Calculations on InGaZnO4 (R3m) with Sb on 6.25% of the Ga sites (7.7×10²⁰ cm⁻³) (crystal with Ga and Zn in separate layers, periodic array of neutral dopants, at the undoped r2SCAN lattice, site symmetry 3m, no spin-orbit coupling) with r²SCAN (remark: not checked against measurements; another form is close in energy, and other methods may prefer it; the conduction band edge is ill-defined) yield a shift on doping of the lowest level into which the conduction band edge splits of -0.542 eV, a spectral weight of the lowest level into which the conduction band edge splits of 65 %, a shift on doping of the second-lowest level into which the conduction band edge splits of 0.696 eV and a spectral weight of the second-lowest level into which the conduction band edge splits of 34 %.
Calculations on Co_La in A-type La₂O₃ with r2SCAN with HSE06 band edges (remark: less sure for a partly filled d or f shell; r2SCAN misplaces the host's 4f levels; a charge may not be stable; an unsure finite-size correction; the host's gap may be too narrow; this method missed its lab check) yield a transition level above valence band (-3/-4) of 5.10 eV and a transition level below conduction band (-3/-4) of 0.19 eV.
With r2SCAN on r2SCAN+rVV10 geometries, we obtain for a surface Al atom (bonded to 9 Al, and to B of the adsorbate; level with the adsorbate-free surface's top heavy atom; one of 2 alike) beside the adsorbed product of the step BH3 → BH2* + H* on pristine aluminum (111) substrate (at a coverage of 0.91/nm²) (remark: the product may have lower forms) a Bader charge of Al (ground state) of 0.94 e, a Bader charge of Al (with the core hole, counting its charge) of -0.53 e and a range of the initial-state Al 2p3/2 shifts over the like atoms (highest less lowest) of 0.13 eV.
Calculations on the reaction Ru(acac)2(CO)2* → Ru(acac)(CO)2* + acac* on Al-terminated RuAl(100) precovered with 22.3 Ru per nm² (1.61 nm² cell, acac: acetylacetonate) with rev-vdW-DF2 (remark: this method missed its lab check on clean surfaces' barriers; the program warned about an electronic state; the search may have missed a lower arrangement of the layer; DFT didn't follow the whole path) yield an activation barrier from the adsorbed reactant of 0.50 eV and an energy of the transition state relative to the gas-phase reactant of -4.67 eV.
Calculations on perovskite-structured LaLuO₃ (P21/c phase, (111) film, biaxial strain of -2%, a ≤ b ≤ c in pseudocubic notation) with PBEsol on r2SCAN+rVV10 geometries (remark: this method missed its lab check) yield an optical permittivity along a of 4.53, an optical permittivity along b of 4.74 and an optical permittivity along c of 4.74.
Calculations on the band of the Mo-Cl stretch of Cl bonded to Mo (one mode per cell) at the reacting site after the step MoO2Cl2 → MoO2Cl* + Cl* on pristine Rh(111) slab (lateral cell size 1.0 nm²) with rev-vdW-DF2 (remark: not checked against measurements; the product may have lower forms) yield an infrared intensity (per cell, field normal to the surface) of 34 km/mol.
With r2SCAN on r2SCAN+rVV10 geometries, we obtain for one N2 molecule in a-Ga₂O₃ (remark: not checked against measurements; a learned potential made the glass) a solution energy at the lowest site (from the free gas, negative if bound, median over 5 cells) of 1.24 eV.
With r²SCAN, we obtain for the Mg_Si-Si_C complex in 4H-SiC (on the quasi-cubic site of C and the quasi-cubic site of Si, net spin 0 μB at charge 0 and 1 μB at charge -1) a mass-weighted displacement ΔQ between the charge states (0/-1) of 1.08 amu^½ Å and a largest displacement of an atom between the charge states (0/-1) of 0.14 Å.
With r²SCAN, we obtain for an In atom (with a share of the trapped electrons; neighbours O at 2.17, 2.24, 2.27, 2.28 and 2.42 Å; nearest metal Zn at 2.87 Å; 4.22 Å from the defect) at interstitial H (charge -1; as a hydroxyl; nearest metals Zn at 2.3 Å, Zn at 2.4 Å, Ga at 2.7 Å, Zn at 2.9 Å and Ga at 3.0 Å) in amorphous In-Ga-Zn oxide (In:Ga:Zn = 2:1:3) (remark: such values missed their lab check, which had only other elements; a learned potential made the glass; it may ionize in a larger cell; metals trap two of the electrons, and in HSE06 such forms are almost never as stable as charge +1) a quadrupole coupling C_Q of ¹¹⁵In of 188 MHz and a field-gradient asymmetry η of 0.75.
Calculations on the Al_Zn-Oᵢ complex in InGaZnO₄ (P2/m, No. 10) (ordered cation arrangement, net magnetization 0 μB (q = +1), 1 μB (q = 0), local-minimum rather than ground-state structure for q = +1) with r²SCAN (remark: a lower electronic state was found; one charge is never the lowest (negative U); one vibration describes it poorly; from an extrapolated curve; such values missed their lab check) yield a Huang Rhys factor (charge 0, from the geometry of charge +1) of 110.
With HSE06, we obtain for the Au_Si-Bi_Si complex in Si (energetically preferred configuration in each charge state) (remark: the spin is unsure) a transition level above valence band (0/-1) of 0.74 eV, a pressure coefficient of the transition level's height above the valence band (0/-1) of 4 meV/GPa and a pressure coefficient of the transition level's depth below the conduction band (0/-1) of -22 meV/GPa.
With one-shot HSE06 on r2SCAN+rVV10 orbitals and geometries, we obtain for a slab model of the orthorhombic Pca21 ZrO₂ (111) surface (free-standing, 6 cation layers) (polar axis c, with 1 × (OH⁻ added on the positive face and H⁺ added on the negative face), doped with 1 Al for Zr and 1 interstitial H per 46 Å² cell, dopants in the outermost cation layer at the polarization's negative face) (remark: not checked against measurements; includes a lasting rearrangement of the host; sensitive to the arrangement of H; the k-mesh can miss a band edge) an ionisation energy (polarization's positive face) of 7.29 eV, an ionisation energy (polarization's negative face) of 7.56 eV, an electron affinity (polarization's positive face) of 2.09 eV, an electron affinity (polarization's negative face) of 2.37 eV and a calculated band gap (counting any surface states) of 5.2 eV.
Calculations on an N atom (bonded to 2 C and Si, and to Cu of the surface) of intact adsorbed SiH3(NMe2) on pristine copper (111) substrate (at a coverage of 1.14/nm²) with r2SCAN ΔSCF on r2SCAN+rVV10 geometries (remark: its lab check passed, but had no case like this) yield a core-level N 1s binding energy (from the Fermi level, calibrated to one measured line) of 398.94 eV.
With PBEsol, we obtain for wurtzite GaN alloyed with Zn and Ge at 25% and 25% of the cation sites, respectively (stress-free, one Ga₂₄Zn₁₂Ge₁₂N₄₈ SQS, homogeneous ferroelectric reversal along the path through the layered-hexagonal nonpolar reference) (remark: not checked against measurements) a switching barrier of 428.8 meV per formula unit, an energy of the reversed state relative to the start, with the dopants left in place of 8.9 meV per formula unit and a spontaneous polarization (half the charge switched along c) of 134.1 μC/cm².
Calculations on a C vacancy near the interface of SiO₂ on the (112̄0) face of 4H-SiC (6.9 Å past interface 1 into 4H-SiC, position bonded to 4 silicon atoms) with HSE06 (remark: one site in one model) yield a net spin moment (charge state -1) of 1 μB, a shortest distance across the vacancy, Si-Si (charge state -1) of 2.53 Å and a largest Hirshfeld spin of one atom, on Si (charge state -1) of 0.20 μB.
Calculations on the mean line of the regular Al atoms 3 to 5.5 Å from the metal in the amorphous Al2O3 in a stack of amorphous Al2O3 between TaN(001) electrodes with PBEsol on r2SCAN geometries (remark: one small model of the interface; the stack has a lower, rebuilt form; the frozen core made Al's shifts 12% off in test molecules) yield a standard deviation over atoms of the initial-state Al 2p shift of 0.26 eV.
Calculations on the reactant complex of the gas-phase silylation Mo(N(CH3)2)4 + SiH2Cl2 → Mo(N(CH3)2)3(SiHCl2) + HN(CH3)2 (2S+1 = 1) with ωB97M-V//ωB97X-D3(BJ) (remark: not checked against measurements) yield an enthalpy at 298 K relative to the separated reactants of -24.2 kJ/mol.
Calculations on the ligand transfer F* + BCl3 → Cl* + BFCl2, which hands Cl to a top Al atom (originally bonded to 6 F) on α-AlF3(01-12) at its sixfold site (1.92 nm² cell) with r2SCAN+rVV10 yield a zero-point correction to the activation barrier (from the adsorbed state) of -0.01 eV, a zero-point correction to the transition-state energy (relative to the separated reactants) of 0.03 eV, a zero-point correction to the adsorption energy before reaction of 0.04 eV and a zero-point correction to the reaction energy (from the separated reactants to the separated products) of 0.01 eV.
Calculations on the band of the O-H stretch of hydrogen-bonded OH bonded to two Hf (the highest in wavenumber of 3 such; one mode per cell) at the reacting site after the step O-H* + TiCl4 → O-TiCl3* + HCl on hydroxylated monoclinic HfO₂(1̄11) slab carrying 2.3 bridging and 2.3 terminal OH groups per square nanometer (lateral cell size 1.3 nm²) with PBEsol (remark: not checked against measurements; the product may have lower forms) yield an infrared intensity (per cell, field normal to the surface) of 45 km/mol.
Calculations on the ligand transfer F* + Sn(acac)2 → acac* + SnF(acac), which hands acac to a top Ca atom (originally bonded to 7 F) on CaF2(111) (1.52 nm² cell) with transition-state theory on HSE06-D3(BJ)//r2SCAN+rVV10 (remark: r2SCAN+rVV10 missed its lab check on barriers; a higher saddle may lie on the way; a lower path may exist; the products lie above the transition state) yield a log10 of the rate constant of crossing the barrier in s⁻¹ (from the adsorbed state, 150 °C) of 3.5, a log10 of the rate constant of crossing the barrier in s⁻¹ (from the adsorbed state, 250 °C) of 5.2 and a log10 of the rate constant of crossing the barrier in s⁻¹ (from the adsorbed state, 350 °C) of 6.3.
With G0W0@ωB97X-D3(BJ)//ωB97X-D3(BJ), we obtain for gaseous SiCpCl (name: chloro(cyclopentadienyl)silicon) a binding energy of occupied level 1 (counted from the highest, with levels of like energy grouped) of 9.1 eV, a binding energy of occupied level 2 (counted from the highest, with levels of like energy grouped) of 9.5 eV, a binding energy of occupied level 3 (counted from the highest, with levels of like energy grouped) of 11.7 eV, a binding energy of occupied level 4 (counted from the highest, with levels of like energy grouped) of 13.5 eV, a binding energy of occupied level 5 (counted from the highest, with levels of like energy grouped) of 13.7 eV and a binding energy of occupied level 6 (counted from the highest, with levels of like energy grouped) of 14.2 eV.
Calculations on Ptᵢ in rutile GeO₂ with DD-RSH-CAM yield a distance from the Pt atom to its nearest neighbour, O (charge +4) of 1.90 Å, a distance from the Pt atom to its nearest neighbour, O (charge +3) of 1.91 Å, a distance from the Pt atom to its nearest neighbour, O (charge +2) of 1.89 Å, a distance from the Pt atom to its nearest neighbour, O (charge +1) of 1.93 Å and a distance from the Pt atom to its nearest neighbour, O (charge 0) of 1.89 Å.
Calculations on Zr on Si's site near the interface of orthorhombic Hf0.5Zr0.5O2(100) on amorphous SiO2 (1.5 Å into the amorphous SiO2 from interface 1, at a site bonded to 4 O, Fermi level at the VBM of orthorhombic Hf0.5Zr0.5O2, against hcp Zr and Si) with HISS (remark: one site in one model; a hybrid's energy for a metal is a doubtful reference; not checked against measurements) yield a formation energy (charge 0) of -1.09 eV, a formation energy (charge -1) of 4.92 eV and a formation energy (charge -2) of 11.60 eV.
Calculations on polar orthorhombic (Pca21) Hf₀.₅Zr₀.₅O₂ with Mg on 6.25% of the cation sites and compensating vacancies on 3.12% of the O sites ((001) film with ε_xx = ε_yy = -2% in the film plane, one Hf₁₅Zr₁₅Mg₂O₆₂ SQS supercell, all polar units switched together via the tetragonal phase) with PBEsol (remark: the same calculation in r2SCAN+rVV10 missed its lab check; real films switch at far lower fields) yield an intrinsic coercive field from the path's steepest slope (forward) of 7.8 MV/cm and an intrinsic coercive field from the path's steepest slope (backward) of 6.9 MV/cm.